* InGaZnO₄ quenched into the amorphous state at 270 K ps⁻¹, Ga atom (bonded to 4 O; 3.16 Å from the defect) at an O vacancy holding two H (charge +2; as one H on metal and a hydroxyl; the missing O was bonded to 2 In, 1 Ga and 1 Zn; nearest metals Ga at 1.7 Å, Zn at 2.2 Å, In at 2.3 Å, In at 2.3 Å and In at 3.7 Å): HSE06 on r2SCAN geometries (remark: such values missed their lab check; a learned potential made the glass) quadrupole coupling C_Q of ⁷¹Ga -7.9 MHz